[r2SCAN+rVV10] CsYGe2Cl8 (space group P-1): mean atoms-in-molecules (AIM) basin volume for Cs = 38.2 Å³, mean atoms-in-molecules (AIM) basin volume for Y = 14.0 Å³, mean atoms-in-molecules (AIM) basin volume for Ge = 20.6 Å³, mean atoms-in-molecules (AIM) basin volume for Cl = 32.8 Å³
[r2SCAN+rVV10] C₄₀H₁₆Br₂N₈O₂ (space group C2, no. 5): mean atoms-in-molecules (AIM) basin volume for C = 9.8 Å³, mean atoms-in-molecules (AIM) basin volume for H = 5.9 Å³, mean atoms-in-molecules (AIM) basin volume for O = 16.1 Å³, mean atoms-in-molecules (AIM) basin volume for N = 23.2 Å³, mean atoms-in-molecules (AIM) basin volume for Br = 35.4 Å³
[r2SCAN] In3 Mg2 Ni3 (space group P6₃/mcm, no. 193): mean atoms-in-molecules (AIM) basin volume for Mg = 5.7 Å³, mean atoms-in-molecules (AIM) basin volume for Ni = 19.3 Å³, mean atoms-in-molecules (AIM) basin volume for In = 21.2 Å³
[r2SCAN] Cu1 Mn1 Pd2 (space group I4/mmm, no. 139): mean atoms-in-molecules (AIM) basin volume for Mn = 10.7 Å³, mean atoms-in-molecules (AIM) basin volume for Pd = 16.8 Å³, mean atoms-in-molecules (AIM) basin volume for Cu = 11.8 Å³
[r2SCAN+rVV10] Ag1 Sb1 Te1 (space group C2/m, no. 12): mean atoms-in-molecules (AIM) basin volume for Ag = 20.4 Å³, mean atoms-in-molecules (AIM) basin volume for Sb = 31.0 Å³, mean atoms-in-molecules (AIM) basin volume for Te = 32.2 Å³
[r2SCAN+U] Fe2(CO3)3 (space group R3): mean atoms-in-molecules (AIM) basin volume for Fe = 7.9 Å³, mean atoms-in-molecules (AIM) basin volume for C = 3.1 Å³, mean atoms-in-molecules (AIM) basin volume for O = 14.1 Å³
[r2SCAN] HfTiMn2 (space group P4/mmm): mean atoms-in-molecules (AIM) basin volume for Hf = 17.0 Å³, mean atoms-in-molecules (AIM) basin volume for Ti = 11.6 Å³, mean atoms-in-molecules (AIM) basin volume for Mn = 18.4 Å³
[r2SCAN] BiTaO4 (space group Cm): mean atoms-in-molecules (AIM) basin volume for Bi = 21.5 Å³, mean atoms-in-molecules (AIM) basin volume for Ta = 9.3 Å³, mean atoms-in-molecules (AIM) basin volume for O = 15.1 Å³
[r2SCAN+rVV10] Tl4Au6S5 (space group P31m): mean atoms-in-molecules (AIM) basin volume for Tl = 28.7 Å³, mean atoms-in-molecules (AIM) basin volume for Au = 25.4 Å³, mean atoms-in-molecules (AIM) basin volume for S = 23.2 Å³
[r2SCAN] Ca1 Cs2 F6 Sn1 (space group Fm3̄m, no. 225): mean atoms-in-molecules (AIM) basin volume for Cs = 34.3 Å³, mean atoms-in-molecules (AIM) basin volume for Ca = 11.5 Å³, mean atoms-in-molecules (AIM) basin volume for Sn = 18.7 Å³, mean atoms-in-molecules (AIM) basin volume for F = 16.6 Å³
[r2SCAN] Ni3 Si5 Tb2 (space group Ibam, no. 72): mean atoms-in-molecules (AIM) basin volume for Tb = 15.6 Å³, mean atoms-in-molecules (AIM) basin volume for Ni = 14.2 Å³, mean atoms-in-molecules (AIM) basin volume for Si = 15.1 Å³
[r2SCAN+rVV10] As1 S3 Sr1 (space group P1, no. 1): mean atoms-in-molecules (AIM) basin volume for Sr = 19.9 Å³, mean atoms-in-molecules (AIM) basin volume for As = 18.2 Å³, mean atoms-in-molecules (AIM) basin volume for S = 32.4 Å³
[r2SCAN] Sb2 Sn1 Ti4 (space group I4̄2d, no. 122): mean atoms-in-molecules (AIM) basin volume for Ti = 12.6 Å³, mean atoms-in-molecules (AIM) basin volume for Sn = 28.8 Å³, mean atoms-in-molecules (AIM) basin volume for Sb = 29.4 Å³
[r2SCAN+rVV10] Cs2 Te5 (space group Cmcm, no. 63): mean atoms-in-molecules (AIM) basin volume for Cs = 39.1 Å³, mean atoms-in-molecules (AIM) basin volume for Te = 42.8 Å³
[r2SCAN+U] Fe1 O12 Ti1 V4 (space group C2, no. 5): mean atoms-in-molecules (AIM) basin volume for Fe = 10.6 Å³, mean atoms-in-molecules (AIM) basin volume for Ti = 6.8 Å³, mean atoms-in-molecules (AIM) basin volume for V = 7.7 Å³, mean atoms-in-molecules (AIM) basin volume for O = 15.9 Å³
[r2SCAN] Cr1 Li2 Se4 U1 (space group P2/m, no. 10): mean atoms-in-molecules (AIM) basin volume for Li = 4.0 Å³, mean atoms-in-molecules (AIM) basin volume for Cr = 12.3 Å³, mean atoms-in-molecules (AIM) basin volume for U = 20.5 Å³, mean atoms-in-molecules (AIM) basin volume for Se = 32.9 Å³
[r2SCAN] La2ZnPtO6 (space group P21/c): mean atoms-in-molecules (AIM) basin volume for La = 17.6 Å³, mean atoms-in-molecules (AIM) basin volume for Zn = 8.2 Å³, mean atoms-in-molecules (AIM) basin volume for Pt = 12.2 Å³, mean atoms-in-molecules (AIM) basin volume for O = 11.8 Å³
[r2SCAN] Ge4 La2 Ni1 Rh1 (space group Amm2, no. 38): mean atoms-in-molecules (AIM) basin volume for La = 21.9 Å³, mean atoms-in-molecules (AIM) basin volume for Ni = 14.7 Å³, mean atoms-in-molecules (AIM) basin volume for Rh = 19.9 Å³, mean atoms-in-molecules (AIM) basin volume for Ge = 20.4 Å³
[r2SCAN] In3 Pd13 (space group Amm2, no. 38): mean atoms-in-molecules (AIM) basin volume for Pd = 16.0 Å³, mean atoms-in-molecules (AIM) basin volume for In = 14.5 Å³
[r2SCAN] B4 Ca2 Rh5 (space group Fmmm, no. 69): mean atoms-in-molecules (AIM) basin volume for Ca = 12.8 Å³, mean atoms-in-molecules (AIM) basin volume for Rh = 17.5 Å³, mean atoms-in-molecules (AIM) basin volume for B = 9.1 Å³
[r2SCAN] MoNiP8 (space group P-31c): mean atoms-in-molecules (AIM) basin volume for Mo = 13.9 Å³, mean atoms-in-molecules (AIM) basin volume for Ni = 10.6 Å³, mean atoms-in-molecules (AIM) basin volume for P = 15.4 Å³
[r2SCAN] As1 O4 Pd2 (space group P1̄, no. 2): mean atoms-in-molecules (AIM) basin volume for Pd = 14.5 Å³, mean atoms-in-molecules (AIM) basin volume for As = 15.4 Å³, mean atoms-in-molecules (AIM) basin volume for O = 11.7 Å³
[r2SCAN] Cu4 Pd1 Sr1 (space group F4̄3m, no. 216): mean atoms-in-molecules (AIM) basin volume for Sr = 15.4 Å³, mean atoms-in-molecules (AIM) basin volume for Pd = 20.6 Å³, mean atoms-in-molecules (AIM) basin volume for Cu = 14.1 Å³
[r2SCAN] Ga3 Sc1 (space group P6₃/mmc, no. 194): mean atoms-in-molecules (AIM) basin volume for Sc = 11.8 Å³, mean atoms-in-molecules (AIM) basin volume for Ga = 18.9 Å³
[r2SCAN] SrAlSi2 (space group Pnma): mean atoms-in-molecules (AIM) basin volume for Sr = 19.5 Å³, mean atoms-in-molecules (AIM) basin volume for Al = 8.9 Å³, mean atoms-in-molecules (AIM) basin volume for Si = 29.6 Å³
[r2SCAN] La1 Rh1 Sr2 (space group P4/nmm, no. 129): mean atoms-in-molecules (AIM) basin volume for Sr = 49.9 Å³, mean atoms-in-molecules (AIM) basin volume for La = 25.6 Å³, mean atoms-in-molecules (AIM) basin volume for Rh = 33.7 Å³
[r2SCAN] Ga1 Ir3 Y4 (space group Pmm2, no. 25): mean atoms-in-molecules (AIM) basin volume for Y = 15.8 Å³, mean atoms-in-molecules (AIM) basin volume for Ir = 29.6 Å³, mean atoms-in-molecules (AIM) basin volume for Ga = 24.0 Å³
[r2SCAN] Sr2Rh4IrSb3 (space group P-4m2): mean atoms-in-molecules (AIM) basin volume for Sr = 18.0 Å³, mean atoms-in-molecules (AIM) basin volume for Rh = 21.0 Å³, mean atoms-in-molecules (AIM) basin volume for Ir = 22.4 Å³, mean atoms-in-molecules (AIM) basin volume for Sb = 23.0 Å³
[r2SCAN+rVV10] C10H19Br2N3 (space group P21): mean atoms-in-molecules (AIM) basin volume for C = 9.6 Å³, mean atoms-in-molecules (AIM) basin volume for H = 5.5 Å³, mean atoms-in-molecules (AIM) basin volume for N = 13.2 Å³, mean atoms-in-molecules (AIM) basin volume for Br = 42.2 Å³
[r2SCAN+rVV10] Gd4CoAt5 (space group P-1): mean atoms-in-molecules (AIM) basin volume for Gd = 21.0 Å³, mean atoms-in-molecules (AIM) basin volume for Co = 29.6 Å³, mean atoms-in-molecules (AIM) basin volume for At = 48.8 Å³
[r2SCAN+rVV10] Br8 S9 Ta4 (space group I4mm, no. 107): mean atoms-in-molecules (AIM) basin volume for Ta = 11.9 Å³, mean atoms-in-molecules (AIM) basin volume for S = 24.7 Å³, mean atoms-in-molecules (AIM) basin volume for Br = 36.8 Å³
[r2SCAN] Ba2 Ga1 Li1 O4 (space group P2₁/m, no. 11): mean atoms-in-molecules (AIM) basin volume for Li = 3.2 Å³, mean atoms-in-molecules (AIM) basin volume for Ba = 23.5 Å³, mean atoms-in-molecules (AIM) basin volume for Ga = 8.8 Å³, mean atoms-in-molecules (AIM) basin volume for O = 16.3 Å³